Task: estimate the RPBE//rev-vdW-DF2 result for the reaction CHCC* → CH* + C2* on Al-terminated θ-CuAl2(001) (remark: not checked against measurements; the surface itself rearranges).
Answer: reaction energy relative to isolated adsorbed species, without coadsorbate interactions 0.03 eV